At the DFT-HSE06 level, an O vacancy near the interface of orthorhombic Hf0.5Zr0.5O2(100) on amorphous SiO2 (3.0 Å into the amorphous SiO2 from interface 1, at a site bonded to 2 Si) (remark: one site in one model; a metastable level; this method missed its lab check; includes rebonding) shows a vertical level above valence band of orthorhombic Hf0.5Zr0.5O2 (charge +1 to 0) of 5.51 eV, an ionic relaxation energy in charge state 0 after a vertical transition from charge state +1 of 3.62 eV and a configuration coordinate displacement ΔQ for the +1/0 transition of 10.8 amu^½ Å.